{"compound": "(110) AlInBP3 surface", "space_group": "Pmn2_1", "system": "film 10.5 angstroms in thickness", "method": "LDA", "remark": "doubtful: it includes the strain energy of another functional's geometry", "γ_surf [J/m²]": 1.1}
{"compound": "Ta2WMo2S10", "space_group": "Cm", "method": "r²SCAN", "theoretical energy gap [eV]": 0.0}
{"compound": "(001) WYN3 surface", "space_group": "C2/c", "system": "film 8.7 angstroms in thickness", "method": "TM", "conduction band minimum below the vacuum level [eV]": 3.8}
{"compound": "Na3CrO4", "space_group": "I-42m", "method": "GAM", "density of states within about 0.2 eV of the Fermi energy [states/eV per atom]": 0.547, "spin polarization P close to the Fermi level [%]": 100, "highest spin magnetic moment among all atomic sites [μB]": 1.033}
{"compound": "VWO4", "space_group": "I4_1md", "system": "point defect N_{O} (next to 2 V and 1 W), doped with 4.17% nitrogen", "method": "HSE06", "density of states within about 0.4 eV of the Fermi energy [states/eV per atom]": 0.254}
{"compound": "VAg2BaS4", "space_group": "I222", "method": "SevenNet-l3i5 (machine-learned potential)", "heat of formation [eV/atom]": -0.9}
{"compound": "(100) K3H2F surface", "space_group": "Immm", "system": "film 7.7 angstroms in thickness", "method": "HISS", "theoretical energy gap [eV]": 3.8}
{"compound": "Pd5Pt4Ge4", "space_group": "P-1", "system": "point defect Vac_{Pt} (q = 0), 26-atom supercell", "method": "r²SCAN", "density of states within about 0.4 eV of the Fermi energy [states/eV per atom]": 0.332}
{"compound": "Ag2S3", "space_group": "Fdd2", "method": "r²SCAN", "volume per atom [Å³ per atom]": 24}
{"compound": "PtS2 (platinum(IV) sulfide)", "space_group": "Pbca", "system": "two-dimensional crystal, number of layers: 1", "method": "r²SCAN+rVV10", "ionization potential [eV]": 5.9}
{"compound": "(100) K2CsAsO4 surface", "space_group": "I-42m", "system": "film 6.4 angstroms in thickness", "method": "r²SCAN+D3(BJ)", "ionization potential [eV]": 4.2}
{"compound": "Zn2Pt2Ba", "space_group": "I4/mmm", "method": "r²SCAN", "lattice parameter a [angstrom]": 4.367, "c-axis length [angstrom]": 10.96, "crystallographic density Dx [g cm⁻³]": 10.46, "mean distance to the closest neighbouring atom [angstrom]": 2.742, "minimum interatomic distance [angstrom]": 2.585}
{"compound": "(11-20) MoTiC surface", "space_group": "R3m", "system": "film 6.0 angstroms in thickness", "method": "MS-PBEl", "density of states within about 0.2 eV of the Fermi energy [states/eV per atom]": 0.838}
{"compound": "Pb2SnSTeSe", "space_group": "Cm", "method": "HSE06", "electron band mass [m₀]": 0.16}
{"compound": "Ti3Se4", "space_group": "C2/m", "system": "(110) surface, 16.6 Å film", "method": "r²SCAN", "density of states within about 0.2 eV of the Fermi energy [states/eV per atom]": 0.723}
{"compound": "Ni8AgCu3Sn4", "space_group": "P4/mmm", "method": "SOGGA", "density of states within about 0.4 eV of the Fermi energy [states/eV per atom]": 0.571}
{"compound": "W3TaS4Se4", "space_group": "Pmm2", "system": "point defect Cl_{Se} (next to 3 W), 1 out of 8", "method": "r²SCAN+D3(BJ)", "lattice parameter a [angstrom]": 3.262, "lattice parameter b [angstrom]": 12.47, "c-axis length [angstrom]": 5.657, "average distance from the dopant site to its 3 nearest neighbors [angstrom]": 2.490, "lattice volume change on a per-atom basis [%]": -2.254}
{"compound": "Cu2NbZrSi4", "space_group": "P4mm", "system": "point defect Sc_{Zr}, 1 out of 4", "method": "r²SCAN+SOC", "density of states within about 0.4 eV of the Fermi energy [states/eV per atom]": 0.241}
{"compound": "Nb5Se2", "space_group": "I4/mmm", "method": "rVV10", "bulk modulus K [GPa]": 80}
{"compound": "Ga2Te5", "space_group": "I4/m", "system": "Sn substituting for Te (4-fold site), 1 in 20", "method": "PBEsol", "substitutional energy [eV]": -0.3}
{"compound": "Ga8TeSe5S2", "space_group": "P1", "system": "P substituting for S (site 1 of 2), 1 in 4", "method": "rVV10", "remark": "doubtful: the moment doesn't fit the electron count, so bands are partly filled on this k-mesh", "total spin magnetic moment of the cell [μB]": 0.548, "highest spin magnetic moment among all atomic sites [μB]": 0.062}
{"compound": "(110) Al5RhRu4 surface", "space_group": "P4/m", "system": "film 9.4 angstroms in thickness", "method": "HISS", "density of states within about 0.2 eV of the Fermi energy [states/eV per atom]": 0.389}
{"compound": "alpha-copper(II) orthovanadate", "system": "point defect Sn_{V}, 1 out of 4", "method": "PBEsol", "remark": "doubtful", "substitutional energy [eV]": 4.6}
{"compound": "(100) AgSr2 surface", "space_group": "Pnma", "system": "film 8.8 angstroms in thickness", "method": "LDA", "remark": "doubtful: it includes the strain energy of another functional's geometry", "γ_surf [J/m²]": 0.5}
{"compound": "Co3Fe4", "system": "slab cut parallel to the (001) plane, t_film ≈ 10 Å, surface ∥ parent {100}_cubic, outermost Fe → Ru", "method": "MS-B86bl", "net magnetization [Bohr magnetons per atom]": 2.1}
{"compound": "(100) Bi2CdCa2 surface", "space_group": "Cmc2_1", "system": "film 9.5 angstroms in thickness", "method": "HISS", "ionization potential [eV]": 4.3}
{"compound": "CuAg5", "system": "slab cut parallel to the (010) plane, t_film ≈ 8 Å, surface ∥ parent {11-20}_hex, Zn replacing the outermost Ag", "method": "r²SCAN", "density of states within about 0.2 eV of the Fermi energy [states/eV per atom]": 0.325}
{"compound": "(11-20) TlScGeCl6 surface", "space_group": "P312", "system": "film 13.4 angstroms in thickness", "method": "HSE06", "conduction band minimum below the vacuum level [eV]": 2.9}
{"compound": "Mn3LiNaTe4", "space_group": "Cm", "method": "PBEsol", "average distance between Na and its 6 nearest neighbours [angstrom]": 3.143, "average distance between Li and its 6 nearest neighbours [angstrom]": 3.067}
{"compound": "(110) CuNi4Pt5 surface", "space_group": "P4/mmm", "system": "film 3.8 angstroms in thickness", "method": "r²SCAN", "mean distance to the closest neighbouring atom [angstrom]": 2.522, "film thickness measured between the outermost atomic centers [angstrom]": 1.900, "minimum interatomic distance [angstrom]": 2.502}
{"compound": "CoNi", "space_group": "P-6m2", "system": "(11-20) surface, 4.9 Å film", "method": "PBEsol", "γ_surf [J/m²]": 2.9}
{"compound": "HgSbAs", "space_group": "P3m1", "method": "TASK", "remark": "doubtful", "density of states within about 0.4 eV of the Fermi energy [states/eV per atom]": 0.250}